| Crystal | System | Theory | Remark | Result |
|---|---|---|---|---|
| amorphous gallium zinc oxide with an atomic Ga:Zn ratio of 5:1 | Ga atom (neighbours O at 1.83, 1.83 and 1.89 Å; nearest metal Ga at 3.03 Å; 1.91 Å from the defect) with the most spin in its sphere at an O vacancy (charge +1; the missing O was bonded to 3 Ga; nearest metals Ga at 1.8 Å, Ga at 1.9 Å, Ga at 2.5 Å, Zn at 3.1 Å and Ga at 3.4 Å) | LAK on r²SCAN geometries | not checked against measurements; a learned potential made the glass; the isotropic part lacks core polarization; this form is never the stable one in HSE06 | isotropic ⁶⁹Ga hyperfine interaction A<sub>iso</sub> 1954 MHz; principal ⁶⁹Ga hyperfine coupling constant of smallest magnitude 1882 MHz; ⁶⁹Ga hyperfine coupling A<sub>yy</sub> (intermediate-magnitude principal value) 1884 MHz; ⁶⁹Ga hyperfine coupling A<sub>zz</sub> (largest-magnitude principal value) 2095 MHz |
| amorphous Ga-Zn oxide (Ga:Zn = 1:1) | metal with the most spin at an O vacancy (charge +1) | r²SCAN | not checked against measurements; a learned potential made the glass; this method's Ga and In couplings were 30 to 70% too small in two measured radicals; the isotropic part lacks core polarization; such forms are almost never the stable ones; some sites may ionize in a larger cell; some sites aren't minima in HSE06 | isotropic ⁶⁹Ga hyperfine coupling (mean over 27 sites where that is Ga) 2051 MHz; isotropic ⁶⁹Ga hyperfine coupling (lowest of 27 sites where that is Ga) 804 MHz; isotropic ⁶⁹Ga hyperfine coupling (highest of 27 sites where that is Ga) 4176 MHz; scatter (1σ) of the isotropic ⁶⁹Ga hyperfine coupling (over 27 sites where that is Ga) 895 MHz |
| amorphous indium gallium oxide with an atomic In:Ga ratio of 1:5 | Ga atom (neighbours O at 1.82, 1.85, 1.86 and 1.89 Å; nearest metal Ga at 3.09 Å; 4.36 Å from the defect) at an O vacancy (charge +1; the missing O was bonded to 3 Ga; nearest metals Ga at 1.8 Å, Ga at 2.2 Å, Ga at 2.2 Å, Ga at 2.7 Å and Ga at 3.4 Å) | LAK on r²SCAN geometries | not checked against measurements; a learned potential made the glass; the isotropic part lacks core polarization; this form is never the stable one in HSE06 | isotropic ⁶⁹Ga hyperfine interaction A<sub>iso</sub> 91.0 MHz; principal ⁶⁹Ga hyperfine coupling constant of smallest magnitude 88.0 MHz; ⁶⁹Ga hyperfine coupling A<sub>yy</sub> (intermediate-magnitude principal value) 88.0 MHz; ⁶⁹Ga hyperfine coupling A<sub>zz</sub> (largest-magnitude principal value) 98.0 MHz |
| amorphous In-Ga-Zn-O (In:Ga:Zn = 1:3:6) | Ga atom (neighbours O at 1.85, 1.86, 1.87 and 1.91 Å; nearest metal Zn at 2.83 Å; 4.55 Å from the defect) at an O vacancy (charge +1; the missing O was bonded to 1 In, 1 Ga and 2 Zn; nearest metals Zn at 1.8 Å, Zn at 1.9 Å, Ga at 2.3 Å, In at 2.5 Å and Zn at 2.8 Å) | r²SCAN | not checked against measurements; a learned potential made the glass; this method's Ga and In couplings were 30 to 70% too small in two measured radicals; the isotropic part lacks core polarization; this form is never the stable one in HSE06 | isotropic ⁶⁹Ga hyperfine interaction A<sub>iso</sub> 48.0 MHz; principal ⁶⁹Ga hyperfine coupling constant of smallest magnitude 46.2 MHz; ⁶⁹Ga hyperfine coupling A<sub>yy</sub> (intermediate-magnitude principal value) 46.5 MHz; ⁶⁹Ga hyperfine coupling A<sub>zz</sub> (largest-magnitude principal value) 51.2 MHz |
| amorphous Ga-Zn oxide (Ga:Zn = 1:5) | Ga atom (neighbours O at 1.84, 1.93, 1.94, 1.98 and 2.11 Å; nearest metal Zn at 2.91 Å; 4.17 Å from the defect) at interstitial H (charge 0; as H on metal; nearest metals Zn at 1.7 Å, Zn at 1.8 Å, Zn at 3.0 Å, Zn at 3.1 Å and Zn at 3.3 Å) | HSE06 on r²SCAN geometries | a learned potential made the glass; this method's Ga and In couplings were 30 to 70% too small in two measured radicals; the isotropic part lacks core polarization; this form is never the stable one in HSE06 | isotropic ⁶⁹Ga hyperfine interaction A<sub>iso</sub> -27.3 MHz; principal ⁶⁹Ga hyperfine coupling constant of smallest magnitude -24.8 MHz; ⁶⁹Ga hyperfine coupling A<sub>yy</sub> (intermediate-magnitude principal value) -28.4 MHz; ⁶⁹Ga hyperfine coupling A<sub>zz</sub> (largest-magnitude principal value) -28.6 MHz |
| amorphous In-Ga-Zn-O (In:Ga:Zn = 1:1:4) | Ga atom (neighbours O at 1.83, 1.83 and 1.87 Å; nearest metal Zn at 2.88 Å; 1.66 Å from the defect) with the most spin in its sphere at an O vacancy (charge +1; the missing O was bonded to 1 Ga and 2 Zn; nearest metals Ga at 1.7 Å, Zn at 1.9 Å, Zn at 2.8 Å, Ga at 3.3 Å and Zn at 3.4 Å) | LAK on r²SCAN geometries | not checked against measurements; a learned potential made the glass; the isotropic part lacks core polarization; this form is never the stable one in HSE06 | isotropic ⁶⁹Ga hyperfine interaction A<sub>iso</sub> 1279 MHz; principal ⁶⁹Ga hyperfine coupling constant of smallest magnitude 1211 MHz; ⁶⁹Ga hyperfine coupling A<sub>yy</sub> (intermediate-magnitude principal value) 1214 MHz; ⁶⁹Ga hyperfine coupling A<sub>zz</sub> (largest-magnitude principal value) 1412 MHz |
| amorphous In-Ga-Zn oxide (In:Ga:Zn = 2:3:1) | Ga atom (neighbours O at 1.85, 1.86, 1.89 and 2.07 Å; H at 1.84 Å; nearest metal Zn at 2.94 Å; 1.84 Å from the defect) at an O vacancy holding one H (charge 0; as H on metal; the missing O was bonded to 1 In and 2 Ga; nearest metals In at 1.8 Å, Ga at 1.9 Å, Ga at 2.4 Å, Zn at 2.8 Å and In at 3.0 Å) | r²SCAN | not checked against measurements; a learned potential made the glass; this method's Ga and In couplings were 30 to 70% too small in two measured radicals; the isotropic part lacks core polarization; this form is never the stable one in HSE06 | isotropic ⁶⁹Ga hyperfine interaction A<sub>iso</sub> 179 MHz; principal ⁶⁹Ga hyperfine coupling constant of smallest magnitude 159 MHz; ⁶⁹Ga hyperfine coupling A<sub>yy</sub> (intermediate-magnitude principal value) 165 MHz; ⁶⁹Ga hyperfine coupling A<sub>zz</sub> (largest-magnitude principal value) 212 MHz |
| InGaZnO<sub>4</sub> in the amorphous phase | Ga atom (neighbours O at 1.84, 1.84 and 1.85 Å; nearest metal Ga at 2.98 Å; 1.76 Å from the defect) with the most spin in its sphere at an O vacancy (charge +1; the missing O was bonded to 2 Ga and 1 Zn; nearest metals Ga at 1.8 Å, Ga at 1.8 Å, Zn at 2.4 Å, Ga at 3.9 Å and In at 3.9 Å) | r²SCAN | not checked against measurements; a learned potential made the glass; this method's Ga and In couplings were 30 to 70% too small in two measured radicals; the isotropic part lacks core polarization; this form is never the stable one in HSE06 | isotropic ⁶⁹Ga hyperfine interaction A<sub>iso</sub> 836 MHz; principal ⁶⁹Ga hyperfine coupling constant of smallest magnitude 781 MHz; ⁶⁹Ga hyperfine coupling A<sub>yy</sub> (intermediate-magnitude principal value) 786 MHz; ⁶⁹Ga hyperfine coupling A<sub>zz</sub> (largest-magnitude principal value) 942 MHz |
| amorphous In-Ga-Zn oxide (In:Ga:Zn = 1:3:2) | Ga atom (neighbours O at 1.82, 1.84 and 1.86 Å; nearest metal Ga at 3.04 Å; 1.7 Å from the defect) at an O vacancy (charge +1; the missing O was bonded to 3 Ga; nearest metals Ga at 1.7 Å, Ga at 1.8 Å, Ga at 1.9 Å, Zn at 3.5 Å and Zn at 3.5 Å) | LAK on r²SCAN geometries | not checked against measurements; a learned potential made the glass; the isotropic part lacks core polarization; this form is never the stable one in HSE06 | isotropic ⁶⁹Ga hyperfine interaction A<sub>iso</sub> 533 MHz; principal ⁶⁹Ga hyperfine coupling constant of smallest magnitude 494 MHz; ⁶⁹Ga hyperfine coupling A<sub>yy</sub> (intermediate-magnitude principal value) 497 MHz; ⁶⁹Ga hyperfine coupling A<sub>zz</sub> (largest-magnitude principal value) 609 MHz |
| amorphous Ga2O3 | Ga atom (neighbours O at 1.83, 1.85 and 1.93 Å; nearest metal Ga at 3.07 Å; 1.91 Å from the defect) with the most spin in its sphere at an O vacancy (charge +1; the missing O was bonded to 3 Ga; nearest metals Ga at 1.9 Å, Ga at 2.3 Å, Ga at 2.5 Å, Ga at 2.7 Å and Ga at 2.9 Å) | LAK on r²SCAN geometries | not checked against measurements; a learned potential made the glass; the structure isn't a minimum in HSE06; the isotropic part lacks core polarization; this form is never the stable one in HSE06 | isotropic ⁶⁹Ga hyperfine interaction A<sub>iso</sub> 2993 MHz; principal ⁶⁹Ga hyperfine coupling constant of smallest magnitude 2920 MHz; ⁶⁹Ga hyperfine coupling A<sub>yy</sub> (intermediate-magnitude principal value) 2921 MHz; ⁶⁹Ga hyperfine coupling A<sub>zz</sub> (largest-magnitude principal value) 3140 MHz |
| amorphous indium gallium oxide with an atomic In:Ga ratio of 2:1 | Ga atom (neighbours O at 1.82, 1.86 and 1.96 Å; nearest metal In at 2.84 Å; 2.68 Å from the defect) with the most spin in its sphere at an O vacancy holding one H (charge 0; as H on metal; the missing O was bonded to 2 In and 1 Ga; nearest metals In at 1.9 Å, In at 2.0 Å, Ga at 2.7 Å, In at 3.4 Å and In at 3.6 Å) | r²SCAN | not checked against measurements; a learned potential made the glass; it may ionize in a larger cell; this method's Ga and In couplings were 30 to 70% too small in two measured radicals; the isotropic part lacks core polarization; this form is never the stable one in HSE06 | isotropic ⁶⁹Ga hyperfine interaction A<sub>iso</sub> 2197 MHz; principal ⁶⁹Ga hyperfine coupling constant of smallest magnitude 2120 MHz; ⁶⁹Ga hyperfine coupling A<sub>yy</sub> (intermediate-magnitude principal value) 2122 MHz; ⁶⁹Ga hyperfine coupling A<sub>zz</sub> (largest-magnitude principal value) 2350 MHz |
| amorphous In-Ga-Zn oxide (In:Ga:Zn = 3:2:1) | Ga atom (neighbours O at 1.82, 1.87 and 1.94 Å; nearest metal Zn at 2.80 Å; 2.2 Å from the defect) with the most spin in its sphere at an O vacancy (charge +1; the missing O was bonded to 1 In and 2 Ga; nearest metals In at 2.1 Å, Ga at 2.2 Å, Ga at 2.4 Å, Ga at 3.2 Å and In at 3.8 Å) | r²SCAN | not checked against measurements; a learned potential made the glass; this method's Ga and In couplings were 30 to 70% too small in two measured radicals; the isotropic part lacks core polarization; this form is never the stable one in HSE06 | isotropic ⁶⁹Ga hyperfine interaction A<sub>iso</sub> 3140 MHz; principal ⁶⁹Ga hyperfine coupling constant of smallest magnitude 3063 MHz; ⁶⁹Ga hyperfine coupling A<sub>yy</sub> (intermediate-magnitude principal value) 3064 MHz; ⁶⁹Ga hyperfine coupling A<sub>zz</sub> (largest-magnitude principal value) 3295 MHz |
| amorphous In-Ga oxide (In:Ga = 1:1) | Ga atom (neighbours O at 1.83, 1.83 and 1.86 Å; nearest metal Ga at 3.09 Å; 1.72 Å from the defect) at an O vacancy (charge +1; the missing O was bonded to 1 In and 2 Ga; nearest metals Ga at 1.7 Å, In at 1.9 Å, Ga at 2.6 Å, Ga at 3.3 Å and In at 3.4 Å) | HSE06 on r²SCAN geometries | not checked against measurements; a learned potential made the glass; this method's Ga and In couplings were 30 to 70% too small in two measured radicals; the isotropic part lacks core polarization; this form is never the stable one in HSE06 | isotropic ⁶⁹Ga hyperfine interaction A<sub>iso</sub> 776 MHz; principal ⁶⁹Ga hyperfine coupling constant of smallest magnitude 722 MHz; ⁶⁹Ga hyperfine coupling A<sub>yy</sub> (intermediate-magnitude principal value) 725 MHz; ⁶⁹Ga hyperfine coupling A<sub>zz</sub> (largest-magnitude principal value) 883 MHz |
| amorphous indium gallium oxide with an atomic In:Ga ratio of 1:2 | Ga atom (neighbours O at 1.85, 1.90, 1.99 and 2.03 Å; nearest metal Ga at 2.73 Å; 1.8 Å from the defect) at an O vacancy (charge +1; the missing O was bonded to 3 Ga; nearest metals Ga at 1.8 Å, Ga at 2.0 Å, Ga at 2.2 Å, In at 3.3 Å and Ga at 3.4 Å) | HSE06 on r²SCAN geometries | not checked against measurements; a learned potential made the glass; this method's Ga and In couplings were 30 to 70% too small in two measured radicals; the isotropic part lacks core polarization; this form is never the stable one in HSE06 | isotropic ⁶⁹Ga hyperfine interaction A<sub>iso</sub> 874 MHz; principal ⁶⁹Ga hyperfine coupling constant of smallest magnitude 833 MHz; ⁶⁹Ga hyperfine coupling A<sub>yy</sub> (intermediate-magnitude principal value) 834 MHz; ⁶⁹Ga hyperfine coupling A<sub>zz</sub> (largest-magnitude principal value) 955 MHz |
| amorphous In-Ga-Zn-O (In:Ga:Zn = 1:4:1) | Ga atom (neighbours O at 1.85, 1.86, 1.86 and 1.87 Å; nearest metal Ga at 3.09 Å; 2.93 Å from the defect) at interstitial H (charge 0; as H on metal; nearest metals Zn at 1.7 Å, Zn at 1.8 Å, Ga at 2.9 Å, Ga at 3.0 Å and In at 3.1 Å) | r²SCAN | a learned potential made the glass; the structure isn't a minimum in HSE06; this method's Ga and In couplings were 30 to 70% too small in two measured radicals; the isotropic part lacks core polarization; this form is never the stable one in HSE06 | isotropic ⁶⁹Ga hyperfine interaction A<sub>iso</sub> -25.7 MHz; principal ⁶⁹Ga hyperfine coupling constant of smallest magnitude -24.8 MHz; ⁶⁹Ga hyperfine coupling A<sub>yy</sub> (intermediate-magnitude principal value) -25.7 MHz; ⁶⁹Ga hyperfine coupling A<sub>zz</sub> (largest-magnitude principal value) -26.6 MHz |
| amorphous In-Ga oxide (In:Ga = 3:1) | metal with the most spin at an O vacancy (charge +1) | r²SCAN | not checked against measurements; a learned potential made the glass; this method's Ga and In couplings were 30 to 70% too small in two measured radicals; the isotropic part lacks core polarization; such forms are almost never the stable ones; some sites may ionize in a larger cell | isotropic ⁶⁹Ga hyperfine coupling (mean over 9 sites where that is Ga) 1560 MHz; isotropic ⁶⁹Ga hyperfine coupling (lowest of 9 sites where that is Ga) 991 MHz; isotropic ⁶⁹Ga hyperfine coupling (highest of 9 sites where that is Ga) 2249 MHz; scatter (1σ) of the isotropic ⁶⁹Ga hyperfine coupling (over 9 sites where that is Ga) 446 MHz |
| amorphous In-Ga-Zn-O (In:Ga:Zn = 1:2:1) | Ga atom (neighbours O at 1.90, 1.94, 1.96, 1.99 and 2.09 Å; nearest metal In at 2.87 Å; 3.3 Å from the defect) at interstitial H (charge 0; as H on metal; nearest metals Zn at 1.7 Å, Ga at 2.5 Å, Ga at 2.8 Å, Ga at 2.9 Å and In at 2.9 Å) | HSE06 on r²SCAN geometries | a learned potential made the glass; this method's Ga and In couplings were 30 to 70% too small in two measured radicals; the isotropic part lacks core polarization; this form is never the stable one in HSE06 | isotropic ⁶⁹Ga hyperfine interaction A<sub>iso</sub> -18.8 MHz; principal ⁶⁹Ga hyperfine coupling constant of smallest magnitude -17.8 MHz; ⁶⁹Ga hyperfine coupling A<sub>yy</sub> (intermediate-magnitude principal value) -19.1 MHz; ⁶⁹Ga hyperfine coupling A<sub>zz</sub> (largest-magnitude principal value) -19.5 MHz |
| amorphous gallium zinc oxide with an atomic Ga:Zn ratio of 1:2 | Ga atom (neighbours O at 1.84, 1.84, 1.86 and 1.88 Å; nearest metal Zn at 2.75 Å; 4.42 Å from the defect) at an O vacancy (charge +1; the missing O was bonded to 4 Zn; nearest metals Zn at 1.7 Å, Zn at 2.1 Å, Zn at 2.1 Å, Zn at 2.6 Å and Zn at 3.2 Å) | r²SCAN | not checked against measurements; a learned potential made the glass; this method's Ga and In couplings were 30 to 70% too small in two measured radicals; the isotropic part lacks core polarization; this form is never the stable one in HSE06 | isotropic ⁶⁹Ga hyperfine interaction A<sub>iso</sub> 116 MHz; principal ⁶⁹Ga hyperfine coupling constant of smallest magnitude 112 MHz; ⁶⁹Ga hyperfine coupling A<sub>yy</sub> (intermediate-magnitude principal value) 112 MHz; ⁶⁹Ga hyperfine coupling A<sub>zz</sub> (largest-magnitude principal value) 125 MHz |
| amorphous In-Ga-Zn-O (In:Ga:Zn = 2:1:2) | Ga atom (neighbours O at 1.85, 1.85, 1.86 and 1.92 Å; nearest metal Zn at 3.03 Å; 2.94 Å from the defect) at interstitial H (charge 0; as H on metal; nearest metals Zn at 1.7 Å, Zn at 2.8 Å, Ga at 2.9 Å, In at 3.2 Å and In at 3.3 Å) | LAK on r²SCAN geometries | a learned potential made the glass; the structure isn't a minimum in HSE06; the isotropic part lacks core polarization; this form is never the stable one in HSE06 | isotropic ⁶⁹Ga hyperfine interaction A<sub>iso</sub> -21.4 MHz; principal ⁶⁹Ga hyperfine coupling constant of smallest magnitude -20.4 MHz; ⁶⁹Ga hyperfine coupling A<sub>yy</sub> (intermediate-magnitude principal value) -21.4 MHz; ⁶⁹Ga hyperfine coupling A<sub>zz</sub> (largest-magnitude principal value) -22.3 MHz |
| amorphous gallium zinc oxide with an atomic Ga:Zn ratio of 2:1 | Ga atom (neighbours O at 1.81, 1.82, 1.85 and 1.91 Å; nearest metal Zn at 3.08 Å; 3.66 Å from the defect) at an O vacancy (charge +1; the missing O was bonded to 1 Ga and 2 Zn; nearest metals Zn at 1.5 Å, Ga at 2.0 Å, Zn at 2.8 Å, Ga at 3.0 Å and Zn at 3.1 Å) | HSE06 on r²SCAN geometries | not checked against measurements; a learned potential made the glass; this method's Ga and In couplings were 30 to 70% too small in two measured radicals; the isotropic part lacks core polarization; this form is never the stable one in HSE06 | isotropic ⁶⁹Ga hyperfine interaction A<sub>iso</sub> 42.1 MHz; principal ⁶⁹Ga hyperfine coupling constant of smallest magnitude 39.7 MHz; ⁶⁹Ga hyperfine coupling A<sub>yy</sub> (intermediate-magnitude principal value) 40.0 MHz; ⁶⁹Ga hyperfine coupling A<sub>zz</sub> (largest-magnitude principal value) 46.7 MHz |